Simulation summary

According to optB86b-vdW, Hg2PdI6 (P-1, triclinic) has a formation energy of -0.20 eV atom⁻¹.
At the r²SCAN level, Y3NF6 (Fd-3m, cubic) shows a formation energy of -3.85 eV atom⁻¹.
At the r2SCAN+rVV10 level, BaZrTe3 (Cmcm, orthorhombic) shows a formation energy of -1.46 eV atom⁻¹.
At the r2SCAN+U level, V3MoO6 (R3, rhombohedral) shows a formation energy of -2.35 eV atom⁻¹.
At the r2SCAN+rVV10 level, LaNCl (C2/m, monoclinic) shows a formation energy of -2.04 eV atom⁻¹.
According to r²SCAN, Sr2CoO3F (P-1, triclinic) has a formation energy of -2.69 eV atom⁻¹.
At the r²SCAN level, ZnAl7 (Fm-3m, cubic) shows a formation energy of 0.02 eV atom⁻¹.
According to GGA-PBE, ZrTaOs2Ir4 (I4/mmm, tetragonal) has a formation energy of -0.51 eV atom⁻¹.
According to HSE, Tl2Ti2O7 (C2, monoclinic) has a formation energy of -1.94 eV atom⁻¹.
According to r²SCAN, Na3ZnNi4O8 (P2/m) has a formation energy of -1.38 eV atom⁻¹.
At the r²SCAN level, Ca2Ni4GaSi3 (P4mm, tetragonal) shows a formation energy of -0.60 eV atom⁻¹.
According to r²SCAN, CsLiCd3S4 (R3m, rhombohedral) has a formation energy of -1.02 eV atom⁻¹.
At the r²SCAN level, Na2C2O4(CO3) (P-1, triclinic) shows a formation energy of -1.59 eV atom⁻¹.
According to r2SCAN+U, SrLaCoFeO6 (R3, rhombohedral) has a formation energy of -2.40 eV atom⁻¹.
According to HSE, Na9Sm6NbO16 (P2/m) has a formation energy of -2.63 eV atom⁻¹.
According to r²SCAN, half-Heusler TiFeSb has a formation energy of -0.36 eV atom⁻¹.